Simulation summary

formula	symmetry	system	method	remark	result
InGaAl2P3As	Amm2	Amm2 order with 50% unlike pairs	GFN1-xTB (tight binding)	-	volume 22.8 Å3/atom
Ag9CuIn2Sn4	Cm	+2% uniaxial strain along [100]	PBEsol	-	volume 19.1 Å3/atom
trigonal Cd₂SeTe	P3m1, No. 156	-1% [1-100] uniaxial strain	bond-order (force field)	-	volume 30.5 Å3/atom
rhombohedral NbTaLi₂O₆	R-3, No. 148	+1.5% [0001] uniaxial strain	PBEsol	-	computed minimum direct energy gap 2.919 eV
monoclinic GeSiN₂O	Cm, No. 8	-	HSE06@PBE	-	computed energy gap 4.79 eV
carobbiite (KF)	-	(001) in-plane biaxial strain of +2.4%	PBEsol+D3(BJ)	-	lowest zone-centre optic mode frequency (negative when imaginary) 164.3 1/cm
In4Al2P3As3	Pmm2	-	PBEsol	-	volume 24.9 Å3/atom
trigonal In₈Te₂Se₅S	P3m1, No. 156	-	PET-MAD-S 1.6+D3(BJ) (machine-learned potential)	-	formation enthalpy -0.61 eV/atom
ZrSnS4	-	sheet	PBE	-	ionization potential (IP) 6.52 eV
LaH2F	P6/mmm	+2% uniaxial strain along [11-20]	PET-OMAD-S (machine-learned potential)	-	energy relative to the unstrained structure 1.464 meV per atom; stress along the uniaxial loading direction (positive for tension) 1.409 GPa
tetragonal MoW₃O₁₂	P4mm, No. 99	12 GPa	PBEsol	doubtful	hole effective mass (harmonic mean over directions) 1.588 m_e
AlBP2	P3m1	on the lattice of GaBP2	MS2	-	computed energy gap 0.83 eV
rhombohedral TaNbC₂	R3m, No. 160	-	PET-OMAD-S (machine-learned potential)	-	elastic stiffness c44 56.44 GPa; VRH Poisson's ratio 0.367; longitudinal wave velocity of the polycrystalline aggregate 5.835 km s⁻¹; polycrystalline shear wave velocity 2.673 km s⁻¹; Debye temperature from elastic wave velocities 373.8 K
monoclinic InSc₂YN₄	P2/m, No. 10	-	r²SCAN+D3(BJ)	-	formation enthalpy -1.60 eV/atom
HfZr3O8	Amm2	-	PBE0@PBE	-	computed energy gap 6.87 eV
Sn₂SeTe	-	2D sheet	PBE	doubtful: the k-points may have missed a band edge, or a crossing of bands	electron affinity χ 3.40 eV